| formula | system | theory | remark | result |
|---|---|---|---|---|
| m-hafnium oxide | Al–Li complex (Al_Hf–Li_i), q = 0 | r2SCAN | - | mean QTAIM charge q(O) of 2 atoms 1.6 Å from the centre of the defect -1.44 e; Bader atomic charge at a single O site (distance to defect centre: 1.8 Å) -1.42 e; q_Bader(O) at 2.7 Å from the defect centre (mean of 2 atoms, lower-valued of 2 distinct sets there) -1.42 e; Bader charge on a single O atom at 2.7 Å from the defect centre, the higher of 2 distinct values there -1.30 e; Bader charge on a single O atom at 2.8 Å from the defect centre, the lower of 2 distinct values there -1.45 e; Bader charge on a single O atom at 2.8 Å from the defect centre, the higher of 2 distinct values there -1.34 e |
| anatase titanium dioxide | Zn replacing Ti (Zn_Ti), charge 0, atom: O with 1 O at 1.52 Å and 2 Ti at 1.95 to 1.99 Å, 2.6 Å from the defect | r2SCAN | metastable, as the same atoms form a lower defect | ground-state q_Bader(O) -0.64 e; defect-induced change in the Bader charge on oxygen 0.53 e |